{"formula": "HfO2", "sg": "Pca21", "case": "Ti dopant on a Hf site (Ti_Hf), charge -1, spin 1/2, about C1 symmetry, nucleus: Hf with 7 O at 2.05 to 2.29 Å, 3.37 Å from the atom with the most spin", "xc": "DFT-HSE06", "remark": "hardly checked against measurements for such a metal; the electron may be partly the host's own; the isotropic part lacks core polarization", "¹⁷⁷Hf HFC principal value A_ii (lowest in magnitude) [MHz]": 6.85, "intermediate-magnitude principal value of the ¹⁷⁷Hf hyperfine tensor [MHz]": 7.31, "¹⁷⁷Hf principal hyperfine coupling constant (largest in magnitude) [MHz]": 7.62}